DFT results

formula & symmetry & case & functional & refractive index at 589 nm with excitons \\
\hline
orthorhombic Ca₂O₄Sn & Pbam, #55 & -1.5% (010) biaxial strain & HSE06+BSE & 1.959 \\
chalcopyrite BeGeN₂ & - & - & HSE06+BSE & 2.295 \\